Computed values

* ordered SnS₁.₂₅Se₀.₇₅, isolated sheet: HSEsol (remark: doubtful) ionisation energy 6.7 eV
* SnPtS₄, isolated sheet, in-plane strain: +0.5%, biaxial: LDA ionisation energy 6.3 eV
* ordered Hf₀.₈Zr₀.₂S₂, isolated sheet, +2% in-plane uniaxial strain perpendicular to the shortest lattice vector: GGA-PBE ionisation energy 6.4 eV
* GeSb₂STe₃, isolated sheet, -1.5% in-plane uniaxial strain perpendicular to the shortest lattice vector: r²SCAN (remark: doubtful) ionisation energy 5.0 eV
* CoIrCl₆, isolated sheet, in-plane strain: +1.5%, biaxial: HSE03 ionisation energy 7.3 eV
* ordered Cd₀.₅Zn₀.₅Cl₂, isolated sheet, in-plane strain: +3.6%, biaxial: GGA-PBEsol ionisation energy 8.0 eV
* ordered Sn₀.₅Ge₀.₅S₂, isolated sheet, +2% in-plane uniaxial strain perpendicular to the shortest lattice vector: HSEsol ionisation energy 7.2 eV
* ordered W₀.₅Mo₀.₅O₃, isolated sheet, in-plane strain: +1.6%, biaxial: r²SCAN (remark: doubtful) ionisation energy 8.7 eV
* WSSe, isolated sheet, in-plane strain: +1.6%, biaxial: GGA-PBE (remark: doubtful) ionisation energy 5.0 eV
* ordered InSe₀.₅S₀.₅, isolated sheet, in-plane strain: +1.5%, biaxial: optB88-vdW (remark: doubtful) ionisation energy 6.1 eV
* SnGeSSe₃, isolated sheet: GGA-PBEsol (remark: doubtful) ionisation energy 5.9 eV
* GaSe, isolated sheet: GGA-PBE ionisation energy 5.8 eV
* BiSbSeTe2, sheet, -1.5% biaxial strain in its plane: PBE0@PBE (remark: doubtful: the step to a band edge, which was taken from another method's bands, may not hold here) ionisation energy 5.5 eV
* Zr2Se3S, sheet, +3% biaxial strain in its plane: MS2 (remark: doubtful) ionisation energy 6.3 eV
* Sc₂SeTe₂, isolated sheet: GGA-PBEsol ionisation energy 4.8 eV
* ZnO, isolated sheet: LDA ionisation energy 4.9 eV
* Bi₂Te₃, isolated sheet: r²SCAN ionisation energy 5.7 eV
* SnPbSSe, isolated sheet, in-plane strain: -1.5%, biaxial: PW91 (remark: doubtful) ionisation energy 4.5 eV
* GeSb₂SeTe₃, isolated sheet, uniaxial strain of +1% parallel to the shortest primitive vector, no Poisson relaxation: GGA-PBEsol (remark: doubtful) ionisation energy 5.0 eV
* HfZrS₂Se₂, isolated sheet: GGA-PBE ionisation energy 5.9 eV
* ZrPtS₄, isolated sheet: WC ionisation energy 5.9 eV
* BiSb₃Se₄Te₂, isolated sheet, in-plane strain: +0.8%, biaxial: GGA-PBE ionisation energy 5.6 eV
* ordered GaSe₀.₅S₀.₅, isolated sheet, in-plane strain: -2%, biaxial: r²SCAN (remark: doubtful) ionisation energy 6.3 eV
* MoS2, sheet: AM05 ionisation energy 5.9 eV
* ordered W₀.₅Mo₀.₅S₂, isolated sheet, uniaxial strain of +2% parallel to the shortest primitive vector: LAK ionisation energy 6.1 eV
* BN, sheet, +2.4% uniaxial strain along a shortest lattice vector, other dimensions held: r²SCAN ionisation energy 6.1 eV
* SrBrI, isolated sheet: GGA-PBE (remark: doubtful) ionisation energy 6.7 eV
* TiSn₂S₆, isolated sheet, in-plane strain: -1.5%, biaxial: GGA-PBEsol ionisation energy 6.2 eV
* CdSc₂Se₄, isolated sheet: r²SCAN ionisation energy 5.6 eV
* SnPtSe4, sheet, -1.5% biaxial strain in its plane: r²SCAN ionisation energy 5.7 eV
* ordered Hf₀.₈Zr₀.₂Se₂, isolated sheet, in-plane strain: +2.4%, biaxial: GGA-PBEsol ionisation energy 5.7 eV
* MoSTe, isolated sheet, in-plane strain: +3%, biaxial: GGA-PBEsol (remark: doubtful) ionisation energy 4.4 eV